formula	space group	system	theory	remark	result	experiment
Cr4MgO8	F-43m	ferromagnetic	revPBE	-	density of states within about 0.4 eV of the Fermi energy 0.507 states/eV per atom; electron spin polarization in an energy window around EF 99.98 %; largest single-site spin moment (m_max) 2.264 Bohr magnetons	-
manganese diselenide	Pa-3	+2% equibiaxial strain in (001)	PBEsol	not the ground state	density of states within about 0.4 eV of the Fermi energy 0.766 states/eV per atom; electron spin polarization in an energy window around EF -80.77 %; largest single-site spin moment (m_max) 1.151 Bohr magnetons; strain-induced change in total energy 12.31 meV per atom; direction-averaged in-plane stress σip (positive for tension) 5.842 GPa	unstrained MnSe2 (pyrite, Pa-3): ordered moment 5 μB (for Mn)